First-principles data

According to rev-vdW-DF2 with spin-orbit coupling, a MoS2 monolayer on a polar CuInP2S6 monolayer (2×2 on 1×1 cells, the polar layer strained to fit, as the polar layer's dipole switches from away from MoS2 to toward it) (remark: not checked against measurements) has a shift of the MoS2 valence band maximum relative to that of the polar layer of -0.367 eV, a conduction-band offset shift Δ[Ec(MoS2) − Ec(polar layer)] of -0.449 eV and a change in the average electrostatic potential at the MoS2 atoms relative to that at the polar-layer atoms of 0.395 V.